DFT results

When Br<sub>S</sub> (site 6 of 7) in W<sub>3</sub>MoS<sub>7</sub>Se (#6) (1-in-28 replacement) is calculated with MS-B86bl (remark: doubtful: it includes the strain energy of another functional's geometry), the substitution energy is 2.41 eV. We ran DFT-r2SCAN on Zn<sub>Ga</sub> (site 2 of 2) in Ga<sub>3</sub>Al<sub>2</sub>As<sub>5</sub> (#119) (1-in-9 replacement) and found that its substitution energy is 0.95 eV.